DFT results

Calculations on Lu incorporated on the Sr sublattice (LuSr) in Sr2ScBiO6 (space group No. 148) (1 out of 8) with r2SCAN+SOC yield a theoretical ε(lowest unoccupied) − ε(highest occupied) of 0.000 eV. Calculations on Ti3C(010) (space group No. 71) (t_film = 12.5 Å) with DFT (r2SCAN) yield an E_vac − E_F of 3.58 eV. With HSE06+D3, we obtain for a freestanding sheet of Sb2AsS2 (space group No. 12) (number of layers: 1) a theoretical minimum direct band gap of 1.796 eV. Calculations on YNi3Al2 (space group Cmmm) with hybrid DFT (HSE06) yield a DOS near E_F (about ±0.4 eV) of 0.486 states/eV per atom. With DFT (r2SCAN), we obtain for TiV5W6(001) (space group No. 71) (t_film = 19.5 Å) an E_vac − E_F of 4.92 eV. Calculations on TlMnVCl6(11-20) (space group No. 149) (t_film = 6.3 Å) with hybrid DFT (HSE06) yield a maximum atom-resolved spin moment of 4.468 Bohr magnetons. Calculations on Fe incorporated on the Mo sublattice (FeMo) (next to 3 S and 3 Se) in WMo3S4Se4 (space group No. 44) (1 out of 6) with vdW-DF2 yield a total spin moment per cell of 2 Bohr magnetons and a maximum atom-resolved spin moment of 1.928 Bohr magnetons. Calculations on RaSr2S3(10-10) (space group No. 164) (t_film = 11.3 Å) with HISS yield a theoretical minimum direct band gap of 1.719 eV. With hybrid DFT (HSE06), we obtain for N incorporated on the O sublattice (NO) (next to 1 Hf and 1 Zr) in Ba3Hf2ZrO9 (space group No. 164) (1 out of 18) a total spin moment per cell of 1 Bohr magnetons. With r2SCAN+D3(BJ)-ATM, we obtain for Ca2Pt6Si3 (space group No. 157) a DOS near E_F (about ±0.4 eV) of 0.357 states/eV per atom. Calculations on InGa2AlO6 (space group C2/c) with hybrid DFT (HSE06) yield a unit-cell parameter a of 9.442 angstrom, a b-axis lattice constant of 8.990 angstrom, a c of 5.243 angstrom, a ρ_calc of 5.688 g/cm^3, a mean nearest-neighbor separation of 1.869 angstrom and a cell angle beta (conventional cell) of 98.20 °. With DFT (PBEsol), we obtain for RaCrS2 (space group No. 129) a softest optical mode frequency at q = 0 (negative if unstable) of 42.39 cm-1. Calculations on F incorporated on the O sublattice (FO) (14-fold site) in La3SiN3O2 (space group No. 42) (1 out of 8) with hybrid DFT (HSE06) yield a theoretical widest gap in the density of states around E_F of 2.333 eV and a theoretical ε(lowest unoccupied) − ε(highest occupied) of 0.000 eV. Calculations on WTiSi2(100) (space group No. 31) (t_film = 7.9 Å) with DFT (PBEsol) yield an E_surf of 2.16 J/m². Calculations on Sc4Pt3Ga(11-20) (space group No. 166) (t_film = 6.9 Å) with hybrid DFT (HSE06) yield an E_vac − E_F of 3.71 eV. Calculations on Ba2MnO3 (space group C2/c) with DFT (r2SCAN) (remark: not the ground state) yield a ΔH_f of -2.53 eV per atom.